DFT results

Crystal & Case & Method & Remark & Zn 2p XPS binding energy shift vs. the mean over Zn atoms in the defect-free film [eV] \\
\hline
reduced-density amorphous InGaZnO4 (ρ = 5.53 g cm⁻³) & Zn atom (neighbours O at 1.91, 2.02, 2.06, 2.19 and 2.41 Å; nearest metal Ga at 2.79 Å), defect-free, quenched sample 1 & LAK ΔSCF on r2SCAN geometries & not checked against measurements; a learned potential made the glass & 0.22 \\